{"compound": "bare ruthenium(101̄0)", "system": "reaction Ru(EtCp)2 → C14H17Ru* + H* (by C-H scission; Ru(EtCp)2 = bis(ethylcyclopentadienyl)ruthenium) at a full inhibitor layer of aniline (bound by aniline → C6H6N* + ½ H2; 3.3 per nm²), less one molecule per cell,, 0.92 nm² supercell, gas pressure 10 Pa", "method": "transition-state theory on optB88-vdW//r2SCAN+rVV10", "remark": "not checked against measurements; assumes that the H is carried off; crowded by its periodic images; its electronic state is in doubt; r2SCAN+rVV10's magnetism here may be an artefact; with estimated vibrations", "common logarithm of the net per-site reaction rate in s⁻¹ at 150 °C, competition from other reactions ignored": 4.2, "common logarithm of the net per-site reaction rate in s⁻¹ at 250 °C, competition from other reactions ignored": 4.1, "common logarithm of the net per-site reaction rate in s⁻¹ at 350 °C, competition from other reactions ignored": 4.1}
{"compound": "amorphous HfO₂ with 6.7 OH/nm²", "system": "reaction [C4H9S]* + LaCp3 → C5H5* + [C4H9S]La(C5H5)2 (LaCp3 = tris(cyclopentadienyl)lanthanum) at a full inhibitor layer of butanethiol (bound by BuSH + OH* → C4H9S* + H2O; 3.3 per nm²), less one molecule per cell,, 1.19 nm² supercell, gas pressure 10 Pa", "method": "transition-state theory on HSE06-D3(BJ)//r2SCAN+rVV10", "remark": "not checked against measurements; no saddle was found; one patch of a glass that a learned potential made; the products lie above the transition state; with estimated vibrations", "common logarithm of the net per-site reaction rate in s⁻¹ at 150 °C, competition from other reactions ignored": -23.2, "common logarithm of the net per-site reaction rate in s⁻¹ at 250 °C, competition from other reactions ignored": -15.1, "common logarithm of the net per-site reaction rate in s⁻¹ at 350 °C, competition from other reactions ignored": -11.6}
{"compound": "amorphous SiO2 with 4.1 Si-CH3 per nm²", "system": "reaction Ru(PhEt)(Et-chd) → Ru(PhEt)* + Et-chd (Ru(PhEt)(Et-chd) = (1-ethyl-1,4-cyclohexadiene)(ethylbenzene)ruthenium), 1.45 nm² cell, gas at 10 Pa", "method": "transition-state theory on ωB97M-V//r2SCAN+rVV10", "remark": "r2SCAN+rVV10 missed its lab check on sticking probabilities; a lower path may exist; an upper limit; from a constrained structure, not a true saddle; may include the release of crowding strain; one patch of a glass that a learned potential made; the slab may have a lower form; with estimated vibrations", "common logarithm of the net per-site reaction rate in s⁻¹ at 150 °C, competition from other reactions ignored": -28.4, "common logarithm of the net per-site reaction rate in s⁻¹ at 250 °C, competition from other reactions ignored": -23.7, "common logarithm of the net per-site reaction rate in s⁻¹ at 350 °C, competition from other reactions ignored": -20.5, "common logarithm of the net per-site reaction rate in s⁻¹ at 450 °C, competition from other reactions ignored": -18.2}
{"compound": "bare W(110)", "system": "reaction C2F3O* + H2O → C2HF3O + OH* at a full inhibitor layer of CF3COOH (bound by CF3COOH → C2OF3* + O* + ½ H2; 3.4 per nm²), 1.48 nm² cell, gas at 10 Pa", "method": "transition-state theory on optB88-vdW//r2SCAN+rVV10", "remark": "r2SCAN+rVV10 missed its lab check on layers' densities and losses; the loss may only thin the layer", "common logarithm of the net per-site reaction rate in s⁻¹ at 150 °C, competition from other reactions ignored": -1.0, "common logarithm of the net per-site reaction rate in s⁻¹ at 250 °C, competition from other reactions ignored": -0.2, "common logarithm of the net per-site reaction rate in s⁻¹ at 350 °C, competition from other reactions ignored": -0.1, "common logarithm of the net per-site reaction rate in s⁻¹ at 450 °C, competition from other reactions ignored": -0.1}
{"compound": "bare TiN(100)", "system": "reaction TiI4 → TiI3* + I* at a full inhibitor layer of butanethiol (bound by BuSH → C4H9S* + ½ H2; 5.6 per nm²), less one molecule per cell,, 1.78 nm² cell, gas at 10 Pa", "method": "transition-state theory on optB88-vdW//r2SCAN+rVV10", "remark": "not checked against measurements; the inhibitors move aside, over an unknown barrier; the product can fall back, so it assumes a further step that takes 1 s; the reference layer relaxed to a lower form; with estimated vibrations", "common logarithm of the net per-site reaction rate in s⁻¹ at 250 °C, competition from other reactions ignored": -16.5, "common logarithm of the net per-site reaction rate in s⁻¹ at 400 °C, competition from other reactions ignored": -15.9, "common logarithm of the net per-site reaction rate in s⁻¹ at 550 °C, competition from other reactions ignored": -15.4}
{"compound": "bare copper(111)", "system": "reaction [C4H9S]* + AlEt3 → Et* + [C4H9S]AlEt2 (AlEt3 = triethylaluminium) at a full inhibitor layer of butanethiol (bound by BuSH → C4H9S* + ½ H2; 6.1 per nm²), 1.48 nm² supercell, gas pressure 10 Pa", "method": "transition-state theory on rev-vdW-DF2//r2SCAN+rVV10", "remark": "not checked against measurements; a higher saddle may lie on the way; a surface atom is drawn up, over an unknown barrier; an inhibitor lifts off the surface, over an unknown barrier; an unconfirmed saddle; with estimated vibrations", "common logarithm of the net per-site reaction rate in s⁻¹ at 150 °C, competition from other reactions ignored": -18.2, "common logarithm of the net per-site reaction rate in s⁻¹ at 250 °C, competition from other reactions ignored": -15.0, "common logarithm of the net per-site reaction rate in s⁻¹ at 350 °C, competition from other reactions ignored": -12.7}
{"compound": "OH-terminated a-MoO₃ (4.1 OH/nm²) as a model for molybdenum native oxide", "system": "reaction [C5H5N]* + Ru(tmm)(CO)3 → [C5H5N]Ru(tmm)(CO)2* + CO (Ru(tmm)(CO)3 = tricarbonyl(trimethylenemethane)ruthenium) at a full inhibitor layer of pyridine (bound by pyridine → C5H4N* + H*; 2.0 per nm²), less one molecule per cell,, 1.46 nm² supercell, gas pressure 10 Pa", "method": "transition-state theory on rev-vdW-DF2//r2SCAN+rVV10", "remark": "not checked against measurements; a structure isn't fully relaxed; from a constrained structure, not a true saddle; one patch of a glass that a learned potential made; with estimated vibrations", "common logarithm of the net per-site reaction rate in s⁻¹ at 150 °C, competition from other reactions ignored": -22.8, "common logarithm of the net per-site reaction rate in s⁻¹ at 250 °C, competition from other reactions ignored": -18.6, "common logarithm of the net per-site reaction rate in s⁻¹ at 350 °C, competition from other reactions ignored": -15.6}
{"compound": "model of the native oxide film on cobalt, wurtzite CoO(0001) with bridging OH at a surface density of 5.7 nm⁻²", "system": "reaction Ru(tmm)(CO)3 → Ru(tmm)(CO)2* + CO (Ru(tmm)(CO)3 = tricarbonyl(trimethylenemethane)ruthenium) at a full inhibitor layer of butylphosphonic acid (bound by BuPO3H2 → PC4H10O3* + H*; 2.8 per nm²), 1.40 nm² supercell, gas pressure 10 Pa", "method": "transition-state theory on rev-vdW-DF2//r2SCAN+rVV10", "remark": "not checked against measurements; a product has no bond to the surface, and might desorb; this method nearly closes the oxide's gap; with estimated vibrations", "common logarithm of the net per-site reaction rate in s⁻¹ at 150 °C, competition from other reactions ignored": -23.1, "common logarithm of the net per-site reaction rate in s⁻¹ at 250 °C, competition from other reactions ignored": -18.8, "common logarithm of the net per-site reaction rate in s⁻¹ at 350 °C, competition from other reactions ignored": -15.9}